Computed values

[r²SCAN] tetragonal Cu15Al4 (P4/mmm), (001) in-plane biaxial strain of +4.5%: density of states within about 0.4 eV of the Fermi level = 0.295 states/eV per atom, mean in-plane stress, positive in tension = 1.535 GPa
[SCAN] cubic LaAlO3 (Pm-3m), +1.6% strain along [111], no Poisson relaxation: calculated band gap = 3.94 eV; vs experiment: unstrained LaAlO3 (perovskite, R-3c): band gap 5.6 eV